We ran TASK on an O vacancy with added N near the interface of monoclinic HfO2(001) on amorphous SiO2 (2.5 Å into the monoclinic HfO2 from interface 1) (remark: one site in one model; one charge is only metastable; includes a wider rearrangement of the stack; the same calculation in HSE06 missed its lab check) and found that its Fermi level above the monoclinic HfO₂ VBM at which charge states +5 and +4 have equal formation energy is -0.24 eV. We ran LC-ωPBE-D3(BJ)/SMD//B3LYP-D4 on the aqueous cleavage of the Si-H bond of Si-H on the dimer of a nine-atom cage cut from Si(100) and capped with H (a cluster model of silicon) by F⁻ with NH4⁺ (3 more waters included explicitly, 1 mol dm⁻³ etchant with its components already associated, proceeds associatively) (remark: this method missed its lab check) and found that its free energy of the pre-reaction complex with respect to the isolated reactants at 25 °C is 25.3 kJ/mol, its free energy of the Si–F bond-forming transition state TS1 relative to the isolated reactants at 25 °C is 72.1 kJ/mol, its free energy ΔG of the reaction intermediate referenced to infinitely separated reactants (adduct, 25 °C) is 66.6 kJ/mol, its G(TS2) − G(separated reactants) for the Si–H bond-breaking and H-transfer step at 25 °C is 126.4 kJ/mol and its G(product complex) − G(separated reactants) at 25 °C is 5.3 kJ/mol. When a bilayer of ZrSSe (S-Zr-Se from the bottom) on PtSe2 sliding from AbC AcB to AbC BaC stacking (sites lettered from the bottom, anions in capitals, strained to a common lattice) is calculated with r²SCAN+rVV10 (remark: not checked against measurements), the interlayer binding energy in AbC BaC stacking is 17.84 meV Å⁻², the interlayer sliding barrier, starting from the AbC BaC stacking is 22.62 meV per unit cell, the area-normalised sliding barrier from the AbC BaC stacking is 1.899 meV Å⁻², the interlayer sliding barrier, starting from the AbC AcB stacking is 7.14 meV per unit cell and the peak interlayer shear stress out of AbC BaC stacking is 376 MPa. We ran LAK on r²SCAN geometries on an O atom (bonded to 3 In; 3.83 Å from the defect) at an O vacancy with one H 2.1 Å away (charge -1; as H on metal; the missing O was bonded to 3 In; the metals nearest to the vacant site are In at 1.6 Å, In at 1.8 Å, In at 2.1 Å, In at 3.6 Å and In at 3.8 Å) in amorphous In2O3 (remark: such values missed their lab check; a learned potential made the glass; it may ionize in a larger cell; metals trap two of the electrons, and in HSE06 such forms are almost never as stable as charge +1) and found that its nuclear quadrupole coupling constant C_Q of ¹⁷O is 4.46 MHz. When Pca2₁ Hf₀.₅Zr₀.₅O₂ with 6.25% Mg on cation sites, compensated by vacancies on 3.12% of O sites ((001) epitaxial film, biaxial strain of 0%, alloy modelled by one Hf₁₅Zr₁₅Mg₂O₆₂ SQS, spatially uniform switching where the spacer layers turn polar and the polar layers turn into spacers) is calculated with LDA (remark: the same calculation in r2SCAN+rVV10 missed its lab check; real films switch at far lower fields), the intrinsic switching field from the maximum slope of the energy path, forward is 8.4 MV/cm and the homogeneous-switching coercive field from the path's steepest slope, backward is 1.4 MV/cm. When a Ga atom (bonded to 4 O; 3.67 Å from the defect) at an O vacancy (charge +2; the missing O was bonded to 3 In and 1 Ga; nearest metals In at 2.0 Å, In at 2.0 Å, Ga at 2.2 Å, In at 2.6 Å and Ga at 3.7 Å) in amorphous indium gallium oxide with an atomic In:Ga ratio of 3:1 is calculated with HSE06 on r²SCAN geometries (remark: such values missed their lab check; a learned potential made the glass; the sign means little, as η is near 1), the ⁷¹Ga QCC (C_Q) is -24.2 MHz. When N on O's site next to N on O's site in cubic Y2O3 (Ia-3) (charge +1, spin 1/2, about C2 symmetry) is calculated with DD-PBE0 on HSE06 geometries, the total spin population on the N atoms is 0.89 electrons, the total spin population on the O atoms is 0.02 electrons and the total spin population on the Y atoms is 0.08 electrons. We ran HSE06 on r²SCAN geometries on an O atom (bonded to 3 Ga; 3.72 Å from the defect) at an O vacancy holding one H (charge +1; as H on metal; the missing O was bonded to 1 In and 2 Ga; nearest metals Ga at 1.9 Å, In at 2.2 Å, Ga at 2.3 Å, Ga at 3.1 Å and Ga at 3.7 Å) in amorphous indium gallium oxide with an atomic In:Ga ratio of 1:2 (remark: such values missed their lab check; a learned potential made the glass) and found that its nuclear quadrupole coupling constant C_Q of ¹⁷O is 6.90 MHz. When a H interstitial defect in c-BAs (charge +1, Cs symmetry, local vibrational mode: the 2nd highest of 3) is calculated with r²SCAN (remark: less sure, as it changed much with one k-point), the KE(defect H)/KE(mode) is 0.64, the squared amplitude of the normalized mass-weighted eigenvector on a B atom 1.26 Å from the defect H is 0.30, the normalized kinetic energy distribution (KED) weight in the mode for a neighboring As atom 1.60 Å away from the defect's H is 0.03 and the angle between ⟨111⟩ and the displacement of the defect H atom is 9 °. We ran TASK on a C vacancy with added 4 H near the interface of SiO2 on the polar faces of 4H-SiC (3.8 Å inside 4H-SiC from interface 1, SiO₂/4H-SiC on the (0001) Si face) (remark: one site in one model; shallow levels aren't counted) and found that its favored charge state with the Fermi energy at the 4H-SiC VBM is 2 e and its equilibrium defect charge with EF aligned to the bottom of the conduction band of 4H-SiC is 0.00 e. When the etch step (*O)3Si(CH3) + OH(g) → (*O)3Si(CH2•) + H2O(g) (OH• taking H) on single-silanol-terminated (101) surface of α-cristobalite SiO₂ with a hydroxyl density of 4.9 nm⁻² (simulation cell of 1.63 nm²) is calculated with HSE06-D3(BJ)//r²SCAN+rVV10, the slab LUMO energy vs. vacuum after reaction, with any gas-phase product removed is -2.91 eV. When a Zn atom (bonded to 4 O; 3.56 Å from the defect) at an O vacancy (charge +2; the missing O was bonded to 1 Ga and 3 Zn; nearest metals Ga at 1.8 Å, Zn at 2.2 Å, Zn at 2.3 Å, Zn at 2.3 Å and Zn at 3.1 Å) in amorphous gallium zinc oxide with an atomic Ga:Zn ratio of 1:2 is calculated with LAK on r²SCAN geometries (remark: such values missed their lab check; a learned potential made the glass), the ⁶⁷Zn NMR quadrupolar coupling parameter C_Q is 39.3 MHz. We ran PBE0-D3(BJ)/SMD//B3LYP-D4 on the aqueous cleavage of the Si-O bond of Si(OH)3-OSi(OH)F2 (a cluster model of SiO2) by HF2⁻ (3 further explicit waters, etchant at 1 mol/L, associative path) (remark: this method missed its lab check; the change with temperature is unreliable) and found that its log10(k_Eyring/s⁻¹) per bond at 80 °C with 1 mol/L etchant is 6.2. When a 6-atom Al nanocluster on β-Si₃N₄(101̄0) whose surface holds 4.5 NH₂ and 4.5 NH per nm² (most stable structure located, not reacted with the substrate) is calculated with HSE06+D3(BJ)//r²SCAN+rVV10 (remark: the same calculation in r2SCAN+rVV10 missed its lab check; may include a change of the surface itself), the energy released per atom when isolated adatoms aggregate into the cluster (positive if exothermic) is 1.19 eV. We ran r²SCAN on Nb on Ni's site in Ni2Al3 (P-3m1) (rich limits set by the pure elements or spontaneous vacancies, ignoring other compounds) (remark: not checked against measurements; may not be converged with the cell's size) and found that its solution energy of Nb under Ni-rich conditions, relative to bulk Nb is 3.95 eV and its solution energy of Nb under Al-rich conditions, relative to bulk Nb is 2.36 eV. We ran HSE06 on r²SCAN+rVV10 geometries on Pca2₁ HfO₂ with 6.25% Y on cation sites, compensated by vacancies on 1.56% of O sites (lattice-matched to the polar phase's (111) plane under 0% biaxial strain, own minimum-energy orientation, cation disorder from a single Hf₃₀Y₂O₆₃ SQS) (remark: not checked against measurements) and found that its top of the occupied states relative to that of the polar orthorhombic Pca2_1 film, anion-aligned is 0.00 eV and its ΔEC relative to the polar Pca21 film (aligned at the anions) is 0.00 eV.